First-principles data

According to r2SCAN+U, CoSm2BaO5 [Immm] has a density of states effective mass for electrons of 0.84 m0, an effective density of states in the conduction band at 300 K of 1.9e+19 cm⁻³, an energy separation to the next conduction band of the same spin of 0.67 eV, a hole effective mass of 5.2 m0, a hole density-of-states effective mass of 7.6 m0 and an effective valence band density of states (300 K) of 5.3e+20 cm⁻³.
At the DFT-r2SCAN level, Ti4CNS2 [P-3m1] shows a zz component of the C electric-field-gradient tensor in its principal axis system of 0.38 ×10²¹ V/m², an EFG asymmetry parameter η at the C site of 0.00, a zz component of the N electric-field-gradient tensor in its principal axis system of -0.10 ×10²¹ V/m², an EFG asymmetry parameter η at the N site of 0.00, a magnitude of CQ(N) of 0.051 MHz and a highest pure quadrupole resonance frequency of nitrogen of 0.038 MHz.
According to r2SCAN+rVV10, La4BBrCl4 [C2/m] has a CIELAB lightness of 49, a colour parameter a* of -3, a yellowness (b*) of 4 and a C* of 5.
At the r2SCAN+rVV10 level, CuErCsSe3 [Cmcm] shows a minimum Cu–Se interatomic distance of 2.41 Å, a minimum Er–Se interatomic distance of 2.79 Å and a minimum Cs–Se interatomic distance of 3.60 Å.
According to DFT-r2SCAN, IrRhHf2As2 [Pm] has an effective mass of electrons of 0.10 m0.
At the DFT-r2SCAN level, Al3Ga2NiY3 [P-62m] shows a number of electrons in occupied 4d states per Y atom of 2.1, a DOS-weighted average of E − EF over occupied Y 4d states of -2.21 eV, a number of electrons in occupied 3d states per Ni atom of 8.9, a DOS-weighted average of E − EF over occupied Ni 3d states of -2.11 eV, a number of electrons in occupied 4s states per Ga atom of 1.1 and a DOS-weighted average of E − EF over occupied Ga 4s states of -6.66 eV.
According to DFT-r2SCAN, niobium dioxyfluoride (NbO2F) [P212121] has a minimum Nb–O interatomic distance of 1.84 Å and a minimum Nb–F interatomic distance of 2.11 Å.
At the DFT-r2SCAN level, LiSrAlF6 [P-31c] shows a B/G of 2.06, a compressional wave velocity of 5.62 km s⁻¹, a shear wave velocity of 3.05 km s⁻¹, a Debye sound velocity vD of 3.40 km s⁻¹, a Debye temperature of 435 K and a κ_min of 1.2 W/mK.
At the r2SCAN+rVV10 level, Bi2CdBa2 [Ibam] shows a number of electrons in occupied 6p states per Bi atom of 4.8 and an occupied Bi 6p band center relative to the valence band maximum of -1.55 eV.
At the r2SCAN+rVV10 level, CrRbSe2 [R-3m] shows an effective mass of electrons of 0.48 m0.
At the r2SCAN+rVV10 level, LuGdBa3S6 [R-3c] shows a zz component of the Ba electric-field-gradient tensor in its principal axis system of 5.01 ×10²¹ V/m², an EFG asymmetry parameter η at the Ba site of 0.45, a magnitude of CQ(Ba) of 28.6 MHz, a highest pure quadrupole resonance frequency of barium of 14.8 MHz, a zz component of the Gd electric-field-gradient tensor in its principal axis system of -17.9 ×10²¹ V/m² and an EFG asymmetry parameter η at the Gd site of 0.00.
At the DFT-r2SCAN level, CsTlRuF6 [Imm2] shows a calculated bandgap energy of 0.73 eV.
According to r2SCAN+rVV10, As5Se8 [F-43m] has a minimum As–Se interatomic distance of 2.43 Å.
According to DFT-r2SCAN, MnHfP [Pnma] has a zz component of the Hf electric-field-gradient tensor in its principal axis system of -6.25 ×10²¹ V/m², an EFG asymmetry parameter η at the Hf site of 0.11, a magnitude of CQ(Hf) of 510 MHz, a highest pure quadrupole resonance frequency of hafnium of 109 MHz, a zz component of the Mn electric-field-gradient tensor in its principal axis system of -1.61 ×10²¹ V/m² and an EFG asymmetry parameter η at the Mn site of 0.82.
According to DFT-HSE06, GaZnKCl4 [P21/m] has a calculated minimum direct band gap of 5.01 eV and a bandgap calculated with spin–orbit coupling (SOC) of 4.76 eV.
At the DFT-r2SCAN level, Rh4Sc3Si4 [Immm] shows a bare Drude plasma energy of 3.31 eV, a lowest of the three principal unscreened plasma energies of 2.75 eV, a lowest plasmon energy of 18.53 eV, an opaque-surface solar absorptance α_sol of 46 %, a T_lum (film thickness 10 nm) of 25 % and a width of the energy range where the principal components of Re ε differ in sign of 0.00 eV.
At the DFT-r2SCAN level, Ga4Au5Cu [C2/m] shows a bare Drude plasma energy of 6.00 eV, a lowest of the three principal unscreened plasma energies of 5.60 eV, a lowest plasmon energy of 11.59 eV, a −ε1/ε2 at 633 nm of 0.92, an opaque-surface solar absorptance α_sol of 24 % and a T_lum (film thickness 10 nm) of 21 %.
At the r2SCAN shifted to the HSE06 gap level, TaMgF6 [C2/m] shows a n(589 nm) nearly ⊥ bc of 1.47, a refractive index n for 589 nm light polarised at 4° to the c axis of 1.48 and a RI at 589 nm (along b) of 1.48.
According to DFT-r2SCAN, Sr2Ir3AgSb4 [P-4m2] has an average Bader volume of Sr of 18.9 Å³, an average Bader volume of Ir of 25.9 Å³, an average Bader volume of Ag of 20.5 Å³ and an average Bader volume of Sb of 23.4 Å³.
At the DFT-r2SCAN level, Pd5Ni3 [Cmmm] shows a volume scaling exponent of the magnetic moment of 0.33 and a B of 188 GPa.
At the DFT-r2SCAN level, Bi4AgF13 [I-4] shows a bulk modulus B of 53 GPa.
According to DFT-r2SCAN, MgSc2Si2 [P4/mbm] has a bulk modulus B of 91 GPa.
According to DFT-r2SCAN, Sc2RhGe2 [C2/m] has a 400–700 nm absorption cross section per volume of a sphere in water in the small-particle limit of 15 μm²/μm³ and a 700–1350 nm absorption cross section per volume of a sphere in water in the small-particle limit of 5.5 μm²/μm³.
At the DFT-r2SCAN level, Mn3GaN [Pm-3m] shows an average Bader volume of Mn of 11.6 Å³, an average Bader volume of Ga of 18.9 Å³ and an average Bader volume of N of 9.9 Å³.
At the DFT-r2SCAN level, KAlH2 [Cmcm] shows a minimum Al–H interatomic distance of 1.67 Å and a minimum K–H interatomic distance of 2.76 Å.
At the DFT-r2SCAN level, GaZr5 [P-62m] shows a number of electrons in occupied 4d states per Zr atom of 3.1, a DOS-weighted average of E − EF over occupied Zr 4d states of -1.50 eV, a number of electrons in occupied 4s states per Ga atom of 1.2, a DOS-weighted average of E − EF over occupied Ga 4s states of -6.66 eV, a number of electrons in occupied 4p states per Ga atom of 2.4 and a DOS-weighted average of E − EF over occupied Ga 4p states of -2.39 eV.
At the DFT-r2SCAN level, La6N3SeS2 [C2/m] shows a width of the energy range where the principal components of Re ε differ in sign of 0.00 eV and a mean interband ε″ (800–2500 nm) of 10.
At the DFT-r2SCAN level, Hg4BaCs [P6/mmm] shows a bare Drude plasma energy of 3.18 eV, a lowest of the three principal unscreened plasma energies of 1.57 eV, a lowest plasmon energy of 6.13 eV, an opaque-surface solar absorptance α_sol of 51 %, a T_lum (film thickness 10 nm) of 38 % and a width of the energy range where the principal components of Re ε differ in sign of 0.00 eV.
According to DFT-r2SCAN, In3Ir2Ti3 [P-62m] has a density of electronic states at εF of 0.28 per eV per atom.
At the r2SCAN+rVV10 level, YS2Br2 [P-1] shows an electron m* (∥ a) of 3.7 m0 and an electron effective mass at 3° from the c axis of 12 m0.
According to DFT-r2SCAN, Na4Mn3ZrSe8 [R-3m] has a calculated bandgap energy of 0.00 eV.
At the DFT-r2SCAN level, Pd9YLa2 [P4/mmm] shows a number of electrons in occupied 4d states per Pd atom of 9.3 and a DOS-weighted average of E − EF over occupied Pd 4d states of -2.66 eV.